Calculated properties

r2SCAN run on NbGe2 (I4/mmm) finished: calculated band gap = 0.00 eV [measured: NbGe2 (phase not stated): band gap 0 eV (metallic, no gap)]
HSE06 run on O1 Zn1 finished: calculated band gap = 2.51 eV [measured: band gap 3.2 eV (300 K)]
HSE06 run on Au2 O6 Te1 (No. 14) finished: calculated band gap = 1.52 eV
HSE06 run on Hf1 K2 O8 P2 (No. 147) finished: calculated band gap = 6.88 eV